Simulation summary

Task: estimate the TASK result for interstitial C near the interface of SiO2 on 4H-SiC(11-20) (1.3 Å into the amorphous SiO2 from interface 2, bonded to 1 C + 1 H + 1 O + 1 Si at charge +2, bonded to 1 O + 2 Si at charge -2) (remark: one site in one model; one charge is only metastable; includes a wider rearrangement of the stack; the defect moves or rebonds away from this site; the same calculation in HSE06 missed its lab check).
Answer: E(0/-1) − EV in terms of the 4H-SiC valence band edge 4.06 eV and E(0/-2) − EV in terms of the 4H-SiC valence band edge 3.79 eV